Q: What does r2SCAN+U give for MnInTeO6 (space group Pc) (remark: the magnetic order is undecided)?
A: The max. atomic moment is 3.37 μB, the μ_0M is 0.00 T and the ferromagnetic stabilization energy relative to the lowest competing magnetic order is 0.0 meV per magnetic atom.

In the lab, FeBO3 (R-3c) shows an ordered moment of 4.7 μB (for Fe, 77 K) and a saturation magnetisation of 0.0115 T (300 K, weak ferromagnetic moment).
Q: What does r2SCAN+rVV10 give for calcite-type FeBO3?
A: The max. atomic moment is 3.93 μB, the μ_0M is 0.00 T and the ferromagnetic stabilization energy relative to the lowest competing magnetic order is -170 meV per magnetic atom.

Q: What does DFT-r2SCAN give for trigonal Ir2SrO6 (space group P-31m) (remark: the magnetic order is undecided)?
A: The max. atomic moment is 0.72 μB and the μ_0M is 0.00 T.

Q: What does DFT-r2SCAN give for cubic double perovskite IrYBa2O6?
A: The max. atomic moment is 0.85 μB, the μ_0M is 0.16 T, the unsigned degree of spin polarisation at E_F is 100 % and the ferromagnetic stabilization energy relative to the lowest competing magnetic order is 45 meV per magnetic atom.

Q: What does DFT-r2SCAN give for monoclinic V3Sc2O8 (space group C2/m)?
A: The max. atomic moment is 1.38 μB, the μ_0M is 0.00 T and the ferromagnetic stabilization energy relative to the lowest competing magnetic order is -15 meV per magnetic atom.

Q: What does DFT-r2SCAN give for cubic TiCr3N4 (space group Pm-3m)?
A: The max. atomic moment is 2.31 μB, the μ_0M is 0.43 T, the unsigned degree of spin polarisation at E_F is 15 % and the ferromagnetic stabilization energy relative to the lowest competing magnetic order is -61 meV per magnetic atom.

Task: estimate the r2SCAN+rVV10 result for Y5Hg2Te2 (space group Cmce).
Answer: max. atomic moment 0.09 μB, μ_0M 0.05 T, unsigned degree of spin polarisation at E_F 70 % and ferromagnetic stabilization energy relative to the lowest competing magnetic order 7 meV per magnetic atom

Q: What does DFT-r2SCAN give for La2IrO6 (space group P42/mnm)?
A: The max. atomic moment is 1.14 μB, the μ_0M is 0.00 T and the ferromagnetic stabilization energy relative to the lowest competing magnetic order is -37 meV per magnetic atom.

When AlMn (L1_0, P4/mmm) is measured, the saturation magnetisation is 0.704 T. When AlMn (τ, P4/mmm) is measured, the ordered moment is 1.94 μB (for Mn).
Task: estimate the DFT-r2SCAN result for τ-AlMn (space group P4/mmm).
Answer: max. atomic moment 3.16 μB, μ_0M 0.00 T, unsigned degree of spin polarisation at E_F 0.00 % and ferromagnetic stabilization energy relative to the lowest competing magnetic order -48 meV per magnetic atom

Q: What does r2SCANh give for tetragonal Ta2AlO6 (space group P42/mnm)?
A: The max. atomic moment is 0.19 μB, the μ_0M is 0.00 T and the ferromagnetic stabilization energy relative to the lowest competing magnetic order is -8 meV per magnetic atom.

Task: estimate the DFT-r2SCAN result for orthorhombic Tc2Ge (space group Pnma).
Answer: max. atomic moment 0.81 μB, μ_0M 0.00 T, unsigned degree of spin polarisation at E_F 0.00 % and ferromagnetic stabilization energy relative to the lowest competing magnetic order -13 meV per magnetic atom

Task: estimate the r2SCAN+U result for monoclinic Cd3Ni3As4O16 (space group P21/c).
Answer: max. atomic moment 1.70 μB, μ_0M 0.00 T and ferromagnetic stabilization energy relative to the lowest competing magnetic order -2 meV per magnetic atom